crystal & space group & system & method & remark & ²⁹Si HFC Axx (principal value of smallest magnitude) [MHz] & intermediate-magnitude principal value of the ²⁹Si hyperfine tensor [MHz] & ²⁹Si principal hyperfine coupling constant of largest magnitude [MHz] \\
\hline
β-trisilicon tetranitride & - & palladium substituting for silicon (Pd(Si)), charge -2, spin 1, about Cs symmetry, nucleus: Si with 4 N at 1.64 to 1.77 Å, 2.95 Å from the atom with the most spin, mean of 2 alike & HSE06 & the isotropic part lacks core polarization & -1.56 & -2.51 & -3.64 \\
4H-carborundum & P63mc, hexagonal & ruthenium substituting for silicon (Ru(Si)), 4H polytype, charge +1, spin 1/2, on the hexagonal site of Si, about C1 symmetry, nucleus: Si with 4 C at 1.87 to 1.90 Å, 3.11 Å from the atom with the most spin & HSE06 & sensitive to the k-mesh; rough, as it's sensitive to the k-mesh; the isotropic part lacks core polarization & -12.8 & -13.2 & -20.0 \\